Simulation summary

ordered InTe0.5S0.5 [Fmmm, No. 69], -1% equibiaxial strain in (100) by PBE → ΔE vs. the undeformed cell 0.809 meV/atom, average of the two in-plane principal stresses (tension taken as positive) -0.403 GPa
PdAu5Sn2 [Pmm2, No. 25] by PBE → density 14.52 g/cm³, mean distance to the closest neighbouring atom 2.923 Å, unit cell dimension a 4.828 Å, b lattice parameter 5.983 Å, unit-cell edge length c 5.261 Å, average of the 12 shortest interatomic distances from the Au site 2.998 Å
wurtzite AlN [P63mc], -1% biaxial strain in the (10-10) plane by PW91 → calculated electronic band gap 4.14 eV; vs measured: unstrained AlN (P63mc): band gap = 6.02 eV (298 K, direct)
RbCa4AsO3 [P-6m2, No. 187], +1.6% [0001] uniaxial strain by AM05 → calculated minimum direct band gap 1.793 eV